compound	symmetry	system	theory	remark	result
C11b Cr₂Al	-	Re substituting for Cr, 1 of 18 replaced	HSE06	doubtful: it includes the strain energy of another functional's geometry	substitution energy -1.4 eV
BaLaAgS3	P21/m	(010) surface, 8.5 Å film	r2SCAN	-	ionization potential 4.8 eV
LaCO	C2/m, monoclinic	-	PET-OMAD-S (machine-learned potential)	-	volume 17 Å³/atom
Nb6TeSe	Pm-3	-	rSCAN	doubtful: it includes the strain energy of another functional's geometry	energy of mixing from Nb3Te and Nb3Se in the Pm-3n structure 18.70 meV/atom
Ti₅Ru₄Al intermetallic	P4/mmm, tetragonal	-	r2SCAN	-	lattice constant a 3.083 Å; lattice constant c 15.47 Å; density 7.577 g/cm³; mean distance to the nearest neighbour 2.652 Å; shortest distance between two atoms 2.621 Å
HfTi₃As₂P₂	P3m1, trigonal	C substituting for P (next to 6 Ti), 1 of 8 replaced	HSE12	-	density of states within about 0.4 eV of the Fermi level 0.259 states/eV per atom
CaB₂S₄	Cc, monoclinic	neutral B-on-S antisite (site 2 of 4), 42-atom host supercell	r2SCAN+D4	doubtful: the result may have an error that comes from the set-up or the analysis	largest spin moment on one atom 0.232 μB
titanium ruthenium nickel germanide (Ti₂RuNiGe₂)	Pmn2₁, orthorhombic	(1 1 0) surface, 9.7 Å thick layer	r2SCAN	-	work function 4.2 eV
In₅N₃P₂	R3m, rhombohedral	(112̄0) surface, 7.5 Å thick layer	LDA	doubtful: it includes the strain energy of another functional's geometry	surface energy 0.8 J/m2
M-type LuTaO4	C2/c	-	WC	-	computed widest gap near the Fermi level 3.993 eV; computed gap between filled and empty levels 3.993 eV
UNi₄Zn intermetallic	F4̄3m, cubic	Li substituting for Zn, 1 of 4 replaced	PBEsol	-	substitution energy 0.5 eV
cadmium mercury zinc selenide (Cd₄HgZnSe₆)	P3m1, trigonal	neutral interstitial Se, pure-element reservoirs, 48-atom supercell	r2SCAN+D4+SOC	doubtful: it includes the strain energy of another functional's geometry	formation energy 1.4 eV
Zr₂PdNiCu₂Ga₂	P4̄m2, tetragonal	neutral vacant Cu site (8-fold site), pure-element reservoirs, 32-atom supercell	r2SCAN+rVV10	-	formation energy -0.1 eV
TlHClBr	Cm, monoclinic	(0 1 0) surface, 12.5 Å thick layer	PBEsol	-	ionization potential 6.0 eV
barium lanthanum oxide (Ba₄LaO₅)	I4, tetragonal	(1 0 0) surface, 4.3 Å thick layer	HSE06	-	computed band gap 0.0 eV
TaCrAlC	P63mc	(10-10) surface, 7.7 Å film	PBEsol	-	surface energy 3.1 J/m2
IrCoNi₂Al₄ intermetallic	I4mm, tetragonal	-	mBEEF	-	density of states within about 0.4 eV of the Fermi level 0.477 states/eV per atom
PdNb₂S₄Se₂	C2/m, monoclinic	Au substituting for Pd, 1 of 5 replaced	rVV10	-	substitution energy 1.0 eV
Pd₂AsTe	P2₁/c, monoclinic	(1 0 0) surface, 8.1 Å thick layer	r2SCAN+D3(BJ)	-	surface energy 0.6 J/m2
strontium calcium antimonide (SrCaSb)	I4/mmm, tetragonal	(1 0 0) surface, 12.1 Å thick layer	HSE12s	-	work function 2.8 eV
Sc2Pd3Sn2	R3m	(11-20) surface, 4.5 Å film	PBEsol	-	work function 3.9 eV
hafnium manganese nitride (Hf₃MnN)	Cmcm, orthorhombic	(1 1 0) surface, 12.4 Å thick layer	HISS	doubtful: this k-mesh is coarse for a metal	work function 3.3 eV
AlSe	Cm	-	r2SCAN+D3(BJ)	-	shear modulus (Hill average) 18.67 GPa; Young's modulus (Hill average) 46.57 GPa; Poisson's ratio (Hill average) 0.247
Y₃Zn₂Ga intermetallic	P4/mmm, tetragonal	neutral vacant Zn site, pure-element reservoirs, 24-atom supercell	HSE06	doubtful: it includes the strain energy of another functional's geometry	formation energy 1.4 eV